Within MACE-MPA-0 (machine-learned potential), Ag₈S (space group Immm) (Imm2 before geometry optimization) is found to have a ΔEf of 0.15 eV per atom.